RPBE gives the (100) surface of Au3Bi (Pmmn) (7.0 Å film) a workfunction of 4.4 eV.
r²SCAN predicts that a free-standing 2D crystal of TiMgSnTe4 (#160) (2L) (remark: doubtful) has a workfunction of 5.1 eV.
r2SCAN+SOC predicts that a film with its surfaces parallel to the (110) planes of ruthenium aluminide (RuAl) (~11 Å thick, outermost Al replaced by Ti) has a workfunction of 4.8 eV.
PBE gives a film with its surfaces parallel to the (0001) planes of MnNb2 (roughly 11 Å in thickness, corresponding to a {111} face of the cubic parent) a workfunction of 3.4 eV.
PBE predicts that a Sb-on-Ti substitution in a sheet of titanium disulfide (TiS2) (1/12 substitution) has a workfunction of 5.8 eV.
PBE predicts that a film with its surfaces parallel to the (100) planes of Ni2LaSi2 (slab thickness of about 8 Å, indexed in the ordered cell, La atoms nearest the surface replaced with Y) has a workfunction of 4.0 eV.
PBEsol gives a (001)-oriented W2Ta surface (#69) (t_film = 6.7 Å) a workfunction of 4.9 eV.
PBEsol predicts that a (111)-oriented fcc tin surface (t_film = 5.6 Å) has a workfunction of 4.1 eV. Experimentally, Sn (phase not stated) has a work function of 4.42 eV (polycrystal, less well substantiated, contact potential difference).
PBEsol gives a (100)-oriented CuAgO surface (#95) (t_film = 8.8 Å) a workfunction of 5.5 eV.
rVV10 gives a (100)-oriented NiPtSi2 surface (#31) (t_film = 7.0 Å) a workfunction of 5.0 eV.
PBEsol gives a (010)-oriented Nb2AsP surface (#44) (t_film = 6.9 Å) a workfunction of 4.7 eV.
PBE+D3(BJ) gives a free-standing 2D crystal of CuClBr (#8) (3L) (remark: doubtful) a workfunction of 6.5 eV.